Simulation summary

At the r2SCAN meta-GGA level, the (22-1) surface of Ca4NiAu3 (Cm) (no spin) shows a surface energy γ of 0.72 J/m².

At the r2SCAN+rVV10 level, (AsH3)(As4S4) (P1) shows a ΔHf of -0.04 eV atom⁻¹.

At the r2SCAN+U level, Fe2O(PO4) (C2/c) shows a D_calc of 4.11 g/cm^3 and a signed distance to the hull of all other phases (positive above) of 2 meV atom⁻¹. Measurements on Fe2O(PO4) (α, Pnma) find a density of 4.039 g/cm³ (single crystal).

According to r2SCAN meta-GGA, SrYAgS3 (C2/m) has a D_calc of 4.52 g/cm^3, a signed distance to the hull of all other phases (positive above) of 4 meV atom⁻¹ and an energy of cohesion of 4.82 eV atom⁻¹.

According to r2SCAN meta-GGA, Na5SiP3 (P21/c) has a ΔHf of -0.55 eV atom⁻¹.

At the r2SCAN+rVV10, harmonic level, CsRbHf4Zr4N10 (P2/m) shows a lowest zone-centre optical mode frequency calculated with r2SCAN (negative if imaginary) of 53 cm⁻¹, a r2SCAN wavenumber of the highest optical mode at Γ excluding the non-analytical term of 651 cm⁻¹, a lowest phonon frequency at cell-doubling wave vectors from r2SCAN (negative values denote imaginary modes) of 24 cm⁻¹, a softest unstable phonon frequency calculated with the r2SCAN functional (negative, or 0 if there is none) of 0 cm⁻¹, a r²SCAN maximum phonon frequency ω_max of 664 cm⁻¹ and an average phonon frequency ⟨ω⟩ calculated with r2SCAN of 322 cm⁻¹.

At the band alignment in G0W0 (on r2SCAN's bands) level, the (01-12) face of Ba3TeS2 (P-3m1) shows an E_vac − E_VBM at the G0W0 level of 5.17 eV and an electron affinity χ of the lowest-energy surface from G_0W_0 of 2.15 eV.

According to r2SCAN+U, the (102) face of Ba2FeTaO6 (P4/mmm) has a surface energy γ of 1.17 J/m².

According to r2SCAN+rVV10, NaSbTe2 (R-3m) has a net magnetization of 0.00 μB/atom.

According to r2SCAN meta-GGA, the (101) face of Co4Sc3Cr2V3O16 (P2) has a surface energy γ of 1.61 J/m².

At the r2SCAN meta-GGA level, Pt8Ge (P-31m) shows a volume of 15.2 Å3/atom.

According to r2SCAN meta-GGA, LiCa7Mg16F48 (C2) (remark: the magnetic order is undecided) has a maximum local magnetic moment of 0.47 μB, a μ_0M_s of 0.01 T and a ferromagnetic stabilization energy relative to the lowest competing magnetic order of 0.0 meV per magnetic atom.

According to r2SCAN meta-GGA, a neutral Cu vacancy (VCu) in Cu2B2O3I2 (C2) (μ_Cu at the Cu-rich limit) has an energy of formation of -0.14 eV.

At the r2SCAN meta-GGA level, Ba3Pb2O7 (P42/mnm) (element: O) shows a surface V_O formation energy of 2.60 eV.

According to r2SCAN meta-GGA, Hf6BiTe (P4/mmm) (remark: the magnetic order is undecided) has a maximum local magnetic moment of 0.04 μB, a μ_0M_s of 0.02 T, a magnitude of the spin polarization at the Fermi level of 3 % and a ferromagnetic stabilization energy relative to the lowest competing magnetic order of 0.0 meV per magnetic atom.

At the HSEsol level, Ag12PbMg5Ge6Se24 (P1) shows a D_calc of 5.39 g/cm^3.